HSE06+D3(BJ) run on C29H23OP (space group Cc), at 1 GPa (remark: without LO-TO splitting) finished: highest phonon wavenumber at q = 0 (without LO–TO splitting) = 3259 1/cm
r2SCAN+D3(BJ) run on Y₂S₂Se (space group R3̄m, rhombohedral), same cell size and shape as Bi₂S₂Se finished: elastic tensor component C33 = 20.75 GPa, elastic tensor component C44 = 3.91 GPa, ν_VRH = 0.266
r²SCAN run on Li2V2Se3S (space group P3m1) (remark: doubtful: the gap is so narrow that the bands may be inverted) finished: hole conductivity effective mass (directional harmonic mean) = 1.202 mₑ
optB86b-vdW run on Mo₂C (space group Pnma, orthorhombic) finished: R at 589 nm = 56.41 %, index of refraction at 589 nm = 3.814, 589 nm extinction coefficient = 3.439, index of refraction at 193 nm = 1.863, 193 nm extinction coefficient = 2.519
PET-OMat-S (machine-learned potential) run on Hf₈Co₄As₃P (space group Cm, monoclinic) (remark: without LO-TO splitting) finished: highest phonon wavenumber at q = 0 (without LO–TO splitting) = 313 1/cm
r²SCAN run on Ga4AlN3As2 (space group Cm), on the lattice of In4AlN3As2 finished: nearest-neighbor distance averaged over all atoms = 2.125 Å, mean first-shell distance at the Ga site = 2.190 Å
mBEEF run on Co₂Pd₂Fe (space group I4mm, tetragonal) (remark: doubtful: it relaxed to a cell whose proportions differ from the given one's by over 8%) finished: cell volume per atom = 13 Å³/atom
HSEsol run on Sc₂O₃ (space group C2/m, monoclinic) finished: theoretical energy gap = 5.5 eV; vs observed: Sc2O3 (Ia-3): band gap 6.0 eV (approximate)
r²SCAN run on ZnTe (space group P6₄22, hexagonal), at a pressure of 4 GPa finished: hole conductivity effective mass (directional harmonic mean) = 0.302 mₑ; vs observed: ZnTe (zincblende, F-43m) at ambient pressure: hole mass 0.65 m_e
B3LYP run on InSbF₆ (space group C2/m, monoclinic), +3% [100] uniaxial strain finished: theoretical minimum vertical band gap = 5.247 eV
MACE-MPA-0 (machine-learned potential) run on Na₂ScTiO₄ (space group P2/m, monoclinic) finished: cell volume per atom = 11 Å³/atom
r²SCAN run on SrNiPdSi (space group P6̄m2, hexagonal) finished: near-Fermi-level density of states (DOS, window half-width ≈ 0.2 eV) = 0.521 states/eV per atom, total energy with respect to the R3m structure = -1.05 meV atom⁻¹
HSE run on Fe₂PtB₂ (space group P4/mbm, tetragonal) (remark: doubtful: it includes the strain energy of another functional's geometry) finished: ΔEf = -0.1 eV atom⁻¹
HISS run on Fe₂Te₃O₁₂ (space group P2₁/c, monoclinic) (remark: not the ground state) finished: average electron effective mass = 1.30 mₑ
r²SCAN run on In₆Al₃GaP₁₀ (space group Pm, monoclinic), -4.5% biaxial strain parallel to (100), zero out-of-plane strain finished: average electron effective mass = 0.37 mₑ
CHGNet 0.3.0 (machine-learned potential) run on AlIn₂Sb₃ (space group Imm2, orthorhombic), +1% [100] uniaxial strain (remark: doubtful: it relaxed to a cell whose proportions differ from the given one's by over 8%) finished: cell volume per atom = 29 Å³/atom
GGA-PBEsol run on MgZn₂O₃ (space group P3m1, trigonal), +1.2% [112̄0] uniaxial strain finished: strain-induced change in total energy = 0.655 meV atom⁻¹, σ_uniaxial (tensile > 0) = 1.407 GPa
HSE run on NaP₃O₈ (space group C2/m, monoclinic), -2% [001] uniaxial strain finished: distance from P to its farthest first-shell neighbor = 1.696 Å
sX-LDA run on hexagonal close-packed Ru, (0001) biaxial strain, ε = -1.6% finished: near-Fermi-level density of states (DOS, window half-width ≈ 0.2 eV) = 0.638 states/eV per atom, Fermi velocity averaged over the Fermi surface = 9.193 10⁵ m/s
GGA-PBEsol run on Ba₃ZrHf₂O₉ (space group P4/mmm, tetragonal), at a pressure of 3 GPa finished: average electron effective mass = 0.50 mₑ
MACE-MPA-0 (machine-learned potential) run on Mg2AlTaO6 (space group R3) finished: ΔEf = -3.0 eV atom⁻¹
SCAN run on Hf₂Pt₂GaBi (space group P4̄m2, tetragonal) (remark: doubtful: it includes the strain energy of another functional's geometry) finished: ΔEf = -1.1 eV atom⁻¹
rev-vdW-DF2 run on MoV2C (space group Cmcm) finished: near-Fermi-level density of states (DOS, window half-width ≈ 0.2 eV) = 0.514 states/eV per atom
vdW-DF-C09 run on PbCd₄Te₅ (space group R3m, rhombohedral) (remark: doubtful: it includes the strain energy of another functional's geometry) finished: ΔEf = -0.2 eV atom⁻¹
HSE06+D3 run on C₁₄H₁₄N₄O₄ (space group P1̄, triclinic), +4.5% biaxial strain parallel to (100), zero out-of-plane strain finished: theoretical minimum vertical band gap = 3.246 eV
GGA-PBEsol run on Fe₃Co₃Pd₂ (space group P4mm, tetragonal), at a pressure of 6 GPa finished: unit-cell parameter a = 2.750 Å, unit-cell edge length c = 12.28 Å, ρ = 9.965 g/cc, nearest-neighbor distance averaged over all atoms = 2.429 Å, shortest Fe nearest-neighbour distance = 2.347 Å, distance from Fe to its farthest first-shell neighbor = 2.825 Å
HSE run on InSiTe3, sheet, -3% biaxial strain in its plane finished: nearest-neighbor distance averaged over all atoms = 2.542 Å, vertical height h between the lowest and highest atoms = 3.849 Å, shortest Te nearest-neighbour distance = 2.480 Å, distance from Te to its farthest first-shell neighbor = 2.480 Å
r²SCAN run on Na₂Cd₂PSb (space group R3m, rhombohedral) finished: polycrystalline shear modulus in the Voigt-Reuss-Hill approximation = 21.64 GPa, Hill Young's modulus EH = 55.54 GPa, elastic tensor component C11 = 67.52 GPa, elastic tensor component C12 = 32.18 GPa, elastic tensor component C13 = 26.56 GPa, elastic tensor component C33 = 78.35 GPa
GGA-PBEsol run on Cd4Te3Se (space group P-43m), +1.6% biaxial strain in the (001) plane finished: hole conductivity effective mass (directional harmonic mean) = 0.120 mₑ, strain-induced change in total energy = 1.974 meV atom⁻¹, avg. in-plane stress (+ = tension) = 0.644 GPa
HSE06+D3(BJ) run on As₂S₃ (space group P2₁/m, monoclinic), same cell size and shape as Sb₂S₃ finished: average electron effective mass = 0.17 mₑ
MACE-MPA-0 (machine-learned potential) run on Ru₃Ni₂Al₅ (space group P2/m, monoclinic), (001) biaxial strain, ε = +1.5% finished: cell volume per atom = 13 Å³/atom
r²SCAN run on Sc₄RhCu₂In (space group R3̄m, rhombohedral), at a pressure of 8 GPa finished: unit-cell parameter a = 4.589 Å, unit-cell edge length c = 22.51 Å, ρ = 6.368 g/cc, nearest-neighbor distance averaged over all atoms = 2.715 Å, shortest Rh nearest-neighbour distance = 2.623 Å, distance from Rh to its farthest first-shell neighbor = 2.766 Å